Simulation summary

Compound, System, Theory, Remark, "Bulk-to-segregation-site energy difference for the solute, substitutional in bulk NiAl as reference (negative = exothermic segregation) [eV]"
Ru substituting for Ni at the Σ3 (112)[1-10] symmetric tilt grain boundary in CsCl-type NiAl, "substituting for Ni 1.3 Å from the boundary plane, one solute atom per 0.80 nm²", DFT (r2SCAN), not checked against measurements, 0.14